According to vdW-DF3-opt2, a neutral In self-interstitial in Sc<sub>3</sub>Ru<sub>2</sub>In<sub>3</sub> (P31m) (24-atom cell) has a D(E) averaged from about 0.4 eV below to about 0.4 eV above E<sub>F</sub> of 0.695 states/eV per atom. According to r2SCAN, a (110)-oriented surface of Cs<sub>2</sub>NbBr<sub>2</sub>I<sub>4</sub> (C2/m) (20.4 Å film) has a mean nearest-neighbor separation of 2.942 Å, a vertical distance between the film's topmost and bottommost nuclei of 18.82 Å and a closest atom–atom distance of 2.531 Å. According to r2SCAN, a (101)-oriented surface of Hf<sub>5</sub>RhSb<sub>2</sub> (I4/mcm) (9.8 Å film) has an E<sub>surf</sub> of 1.59 J m⁻². At the PBEsol level, a (001)-oriented surface of RhPtPd<sub>4</sub> (C2/m) (12.6 Å film) shows an E<sub>surf</sub> of 2.39 J m⁻². At the PBEsol level, a (100)-oriented surface of D022-TiNi<sub>3</sub> (7.1 Å film) shows a D(E) averaged from about 0.2 eV below to about 0.2 eV above E<sub>F</sub> of 0.942 states/eV per atom. At the PBEsol level, a neutral missing O atom (next to 1 Nb and 2 Ni) in NiNbO<sub>4</sub> (I4<sub>1</sub>md) (36-atom cell, from the pure elements) shows an energy of formation of 1.86 eV. At the SG4 level, a (010)-oriented surface of K<sub>2</sub>HgTe<sub>2</sub> (C2/m) (7.0 Å film) shows an E<sub>vac</sub> − E<sub>CBM</sub> of 2.79 eV. According to HSE06, a neutral Si-on-Cu antisite in BaCu2Si (R-3m) (32-atom cell) has a D(E) averaged from about 0.4 eV below to about 0.4 eV above E<sub>F</sub> of 0.310 states/eV per atom. According to SG4, a (110)-oriented surface of ZrRhZnIn (F-43m) (9.1 Å film) (remark: doubtful: it includes the strain energy of another functional's geometry) has an E<sub>surf</sub> of 1.63 J m⁻². At the PBEsol level, Rb<sub>2</sub>NbBr<sub>2</sub>I<sub>4</sub> (C2/m) shows a bulk modulus B of 12 GPa. According to r2SCAN, CsRb<sub>3</sub>Cd<sub>2</sub>Pb<sub>2</sub> (Pm) has a directionally averaged hole effective mass (harmonic mean) of 1.242 m_e and an energy of mixing ΔE<sub>mix</sub> (reference states: Cs<sub>2</sub>CdPb and Rb<sub>2</sub>CdPb, both in space group Cmcm) of 2.871 meV atom⁻¹. According to HSE06+SOC, a neutral Na-on-Ir antisite defect in NaBaIrH<sub>6</sub> (F-43m) (72-atom cell) has a net spin magnetization integrated over the cell of 1.966 μ_B and a magnitude of the largest atomic orbital magnetic moment of 0.005 μ_B. According to r²SCAN+D3(BJ), a sheet of GaSF (R3m) (2 layers) (remark: doubtful: two programs disagree under rVV10) has a cleaving energy of 0.77 J m⁻². At the PET-OMAD-S (machine-learned potential) level, LaGa2Al4 (Cmmm) shows a lowest optical phonon frequency at Γ (imaginary shown as negative) of 55.94 1/cm. At the r2SCAN level, MgIn<sub>2</sub>Ru<sub>3</sub>Co<sub>6</sub>C<sub>3</sub> (C2/m) shows a magnetic moment per atom of 0.33 Bohr magnetons per atom. At the PBEsol level, Ga substituting for Zn (site 2 of 4) in BeZn4Se3Te2 (Imm2) (1 in 12) shows a substitution energy of 1.25 eV. At the r2SCAN level, Ag-site Cd in Fe<sub>2</sub>AgS<sub>3</sub> (Cmce) (1 in 4) shows a D(E) averaged from about 0.4 eV below to about 0.4 eV above E<sub>F</sub> of 0.693 states/eV per atom. According to HSE06, a neutral missing Rh atom (site 1 of 2) in Rh<sub>3</sub>Ni (I4/mmm) (32-atom cell) has a D(E) averaged from about 0.4 eV below to about 0.4 eV above E<sub>F</sub> of 0.666 states/eV per atom, a spin polarisation near the Fermi level of -20.12 % and a highest spin moment of any atom of 1.350 μ_B. At the PBEsol level, a neutral missing Co atom (11-fold site) in Hf<sub>2</sub>Co<sub>12</sub>Si<sub>7</sub> (P-6) (42-atom cell) shows a net spin magnetization integrated over the cell of 0.999 μ_B and a highest spin moment of any atom of 0.152 μ_B. At the HSE06 level, HgAlGaTe<sub>2</sub>Se<sub>2</sub> (P1) (remark: doubtful) shows a directionally averaged hole effective mass (harmonic mean) of 0.334 m_e. According to rVV10, BiInTe3 (Cm) has a cell parameter a of 7.639 Å, a cell length b of 4.451 Å, a c of 10.51 Å, a crystallographic density D<sub>x</sub> of 6.812 g/cm3, a mean nearest-neighbor separation of 3.030 Å and a mean interatomic distance between tellurium and its 3 nearest neighbouring atoms of 3.098 Å. At the PBEsol+DMFT level, a neutral W-on-Mo antisite defect in W<sub>7</sub>Mo (Im-3m) (32-atom cell) shows a largest persistent d-electron local moment in the paramagnet of 0.092 μ_B and a maximum instantaneous local moment of a d shell of 1.714 μ_B. At the HISS level, a neutral missing Fe atom (site 2 of 2) in ZnFePO<sub>5</sub> (P-1) (32-atom cell) shows a theoretical largest eigenvalue gap in the neighborhood of the Fermi level of 2.248 eV, a theoretical energy separation between the highest filled and lowest empty states of 2.248 eV, a net spin magnetization integrated over the cell of 4 μ_B and a highest spin moment of any atom of 3.565 μ_B. According to HISS, CaY<sub>2</sub>Zn<sub>2</sub> (P4/mbm) has a theoretical E<sub>g</sub> of 0.00 eV. According to r2SCAN, AgCuSb (I4/mmm) has a volume per atom of 18.8 A^3/atom. At the LDA level, a (100)-oriented surface of CsCo<sub>2</sub>P<sub>2</sub> (I4/mmm) (7.3 Å film) (remark: doubtful: it includes the strain energy of another functional's geometry) shows an E<sub>surf</sub> of 1.33 J m⁻². At the ωB97X level, Ga4AlP4Sb (Cm) shows a theoretical E<sub>g</sub> of 4.98 eV. At the r²SCAN+rVV10 level, Rh-site Pt in C15 LuRh<sub>2</sub> (Fd-3m) (1 in 16) shows a D(E) averaged from about 0.4 eV below to about 0.4 eV above E<sub>F</sub> of 0.667 states/eV per atom. According to HSE06, the (11-20) surface of Ta2MoN3 (P-6m2) (4.4 Å film) has a D(E) averaged from about 0.2 eV below to about 0.2 eV above E<sub>F</sub> of 0.482 states/eV per atom. At the HSE06+D3(BJ) level, LaAuSTe (R-3m) (remark: doubtful: it includes the strain energy of another functional's geometry) shows an enthalpy of formation of -1.38 eV atom⁻¹. According to PBEsol, Cu-site Sb (site 1 of 2) in SrCu<sub>3</sub>O<sub>4</sub> (Cmmm) (1 in 12) has a cell parameter a of 5.493 Å, a cell length b of 10.92 Å, a c of 3.609 Å, an average distance from the dopant site to its 4 nearest neighbors of 2.081 Å and a relative variation of the volume per atom of 2.957 %. At the HSE06 level, KTlHgSnTe4 (I222) shows an electron band mass of 0.25 m_e.